Computed values

CuNa2F4 (P21/c, No. 14) by r2SCAN+U -> G-modulus 28 GPa, elastic modulus (E) 71 GPa
wurtzite magnesium telluride (P63mc, No. 186), temperature: 300, mass of: Mg, mass: 39.3 by Boltzmann equation in the hybrid HSE06, with Mg's mass set to 39.3 -> orientationally averaged κph at T = 300 K from the BTE with HSE06 force constants and an artificial mass for one element 12.51 W/m·K, lattice thermal conductivity along the most conductive direction at 300 K from the Boltzmann transport equation (HSE06, atomic mass of one element changed) 13.30 W/m·K, HSE06 Boltzmann-transport lattice thermal conductivity κl along the poorest-conducting direction at 300 K after mass substitution on one element 12.11 W/m·K, κL,max/κL,min at 300 K (HSE06 phonon BTE, mass of one element altered) 1.10, isotopically pure κ_lat at 300 K (orientational average, phonon BTE, HSE06, mass substitution on one element) 13.12 W/m·K, average fractional linewidth Γ/ω at T = 300 K from the HSE06 phonon BTE with a fictitious mass for one atomic species 0.81 %